GGA-PBEsol run on amorphous Ru30Ta45N25, melt-quenched (remark: a learned potential made the glass) finished: closest N···N contact = 2.43 Å, d_min(N–Ru) = 1.95 Å, d_min(N–Ta) = 1.96 Å, closest Ru···Ru contact = 2.45 Å, d_min(Ru–Ta) = 2.38 Å, closest Ta···Ta contact = 2.63 Å